GaMe2Cl adsorbed on bare Cu(111), coverage 1.14 per nm², reacted: split into GaC2H6 (on Cu) and Cl (on Cu), 1 Ga-Cl bond opened / r2SCAN+rVV10 / length of the shortest adsorbate-to-surface Ga-Cu bond 2.52 Å / length of the shortest adsorbate-to-surface Cl-Cu bond 2.40 Å